DFT results

Formula & System & Theory & Remark & Result \\
\hline
adsorbed SiN on Mo(321) & - & rev-vdW-DF2 & this method missed its lab check & formation energy (against NH3(g), SiH4(g) and H2(g)) -2.21 eV \\
cyclo[C(CHC)CCCHCH] adsorbed on Ru(10-15) & - & RPBE//rev-vdW-DF2 & the same calculation in rev-vdW-DF2 missed its lab check & formation energy (against CH4(g) and H2(g)) 9.20 eV \\
adsorbed RhH(PF3) on Rh(111) & - & optB88-vdW//rev-vdW-DF2 & the same calculation in rev-vdW-DF2 missed its lab check; a ligand is bound by another atom than usual & formation energy (against Rh(s), HF(g), PH3(g) and H2(g)) -2.47 eV \\
interstitial N2 molecule in InGaZnO4 (amorphous, low density, 5.53 g/cm³) & site next to a void, relaxing at q = 0 to an N2 molecule with no N–metal bonds, Fermi level at the CBM, referenced to gas-phase N2 & HSE06 (relaxed in HSE06) & a learned potential made the glass; not checked against measurements; without dispersion; one site in one model & formation energy (charge 0) 0.12 eV \\